DFT results

r2SCAN gives Ta₂Ge (001) (Pnma, orthorhombic) a vacuum work function of 4.41 eV.